Task: estimate the rev-vdW-DF2 result for the elementary step BHN(CH3)2* + * → N(CH3)2* + BH* on Mo(111).
Answer: B-N distance in the transition state (breaking bond) 2.22 Å, magnitude of the transition state's imaginary frequency (rigid slab) 193 cm-1, net Bader charge on the adsorbate in the transition state -0.94 e and zero-point correction to the forward barrier -0.06 eV